DFT results

DFT (PBEsol) run on Ca2PdIn8 (P4/mmm) finished: ΔHf = -0.40 eV/atom
HSEsol run on (001)-oriented La₃PSe₂ surface (Immm), 12.8 Å thick finished: density of states N(E) averaged over approximately EF ± 0.2 eV = 0.389 states/eV per atom
HSE12 run on InI₂ (indium diiodide), (001)-oriented film, about 11 Å thick, with bromine in place of the outermost iodine finished: calculated energy band gap = 2.96 eV
r²SCAN+D3(BJ)-ATM run on (110)-oriented Zr₂O surface (Pnnm), 11.4 Å thick finished: surface energy = 2.30 J/m2
DFT (PBEsol) run on IrRh6Co7 (P3m1) finished: C13 = 153.6 GPa, C33 = 446.8 GPa, C44 = 101.1 GPa, largest local spin magnetic moment μ_spin = 1.814 μB, νH = 0.291
r2SCAN meta-GGA run on SrAsH (R3m), point defect Hᵢ⁰, supercell of 36 atoms finished: calculated largest Eg near the Fermi energy = 0.638 eV, calculated energy gap between occupied and unoccupied states = 0.000 eV
HSE06 hybrid DFT run on (101)-oriented RhPt₅Pd₄ surface (P4/mmm), 10.9 Å thick finished: calculated energy band gap = 0.00 eV
HSE06+D3(BJ) run on InGa₅S₆ (P3m1), point defect Ge(In), site fraction 1/4 finished: calculated energy gap between occupied and unoccupied states = 0.000 eV
PET-OMat-S (machine-learned potential) run on (100)-oriented Nb₈Mn surface (I4/mmm), 4.8 Å thick finished: surface energy = 2.19 J/m2
r2SCAN meta-GGA run on Cu9SbAs2S12 (I-42m), Ge substituting for As, 1 in 4 finished: lattice parameter along the a axis = 5.290 Å, c lattice constant = 31.74 Å, doped-site bond distance d_avg, averaged over the 4 nearest neighbours = 2.253 Å, ΔV/V (per-atom volumes) = -0.182 %
DFT (PBEsol) run on Ca₅Au₂Sn (Fmmm), point defect Pt(Au), site fraction 1/8 finished: density of states N(E) averaged over approximately EF ± 0.4 eV = 0.654 states/eV per atom
HISS run on (110)-oriented NbWMo₂ surface (F4̄3m), 9.0 Å thick (remark: doubtful: it includes the strain energy of another functional's geometry) finished: surface energy = 3.43 J/m2
MACE-MPA-0 (machine-learned potential) run on Mn2Fe2Co (R-3m) finished: polycrystalline shear modulus in the Voigt-Reuss-Hill approximation = 59.48 GPa, E_Hill = 158.7 GPa, C11 = 275.6 GPa, C12 = 111.3 GPa, C13 = 72.34 GPa, C33 = 372.6 GPa
PET-OMat-S (machine-learned potential) run on La2PtZn3Ga4 (P-4m2), neutral Pt vacancy, 40-atom cell, from the pure elements finished: formation energy = 2.00 eV
HSE06 hybrid DFT run on RbAg3Te2 (P-3m1), neutral Te-on-Ag antisite, 36-atom cell finished: calculated largest Eg near the Fermi energy = 1.979 eV, calculated energy gap between occupied and unoccupied states = 0.000 eV, total magnetization of the cell = 1 μB, largest local spin magnetic moment μ_spin = 0.279 μB
MS-PBEl run on Hf2N2Se (P63/mmc), (11-20) surface, 5.4 Å film finished: IP = 6.14 eV